the gas-phase dissociative electron attachment e⁻ + MoCp2(OH) → MoCp2⁻ + OH was studied in PBE0-D3(BJ)//ωB97X-D3(BJ) (remark: not checked against measurements), where its thermochemical threshold energy at 0 K equals 2.53 eV.
Within PBE0-D3(BJ)//ωB97X-D3(BJ), the electron-induced ion-pair dissociation of gaseous Ru(CO)(PH$_{3}$) into PH$_{3}$⁺ and Ru(CO)⁻ (remark: not checked against measurements; a ground state's spin is unsure) is found to have a thermochemical threshold energy at 0 K of 10.04 eV.